Within DFT (r2SCAN), the recoil ejection of As from the surface of GaAs(100)-(2×2), ending in As-S pairs (kick along the outward normal to the As atom, which has 2 As-Ga and 1 As-S bonds to the surface and is outermost, 1.28 nm² cell at 0 K) is found to have a mean As–Ga anchoring bond length, pre-kick of 2.52 Å, a pre-recoil As–S bond distance between the kicked species and the surface of 2.36 Å, a q$_{Bader}$ of the kicked As (before the kick) of -0.10 e, a mean partial charge from Bader analysis on the gallium attached to it before momentum transfer of 0.77 e and a mean partial charge from Bader analysis on the sulfur attached to it before momentum transfer of -0.76 e.